Computed values

Crystal & Symmetry & Case & Method & Remark & Result \\
\hline
4H-carborundum & - & F_C-Vac_C pair, on the quasi-cubic site of C and the quasi-cubic site of C, net spin 0 μB at charge +1 and 1 μB at charge 0, in a metastable form at charge +1 & r2SCAN + one-dimensional multiphonon theory with HSE06 coupling & one vibration describes it poorly; other routes probably dominate; such values missed their lab check badly, and real capture can be far faster & direct multiphonon capture cross-section at 300 K (hole capture at charge 0) 1.8e-20 cm² \\
wurtzite GaN & P63mc & B on Ga's site next to Li on Ga's site, net spin 1 μB at charge -1 and 0 μB at charge -2 & HISS + one-dimensional multiphonon theory with HSE06 coupling & from an extrapolated curve; other routes probably dominate; such values missed their lab check badly, and real capture can be far faster & direct multiphonon capture cross-section at 300 K (hole capture at charge -2) 4.1e-15 cm² \\